Calculated properties

RPBE gives diffusion of the pair of substitutional Cl and a vacancy on Al sites along the Σ11 (113)[1-10] symmetric tilt grain boundary in L12 Al3Sc (remark: not checked against measurements) a defect segregation energy with respect to bulk Al3Sc (negative = bound) of -0.85 eV.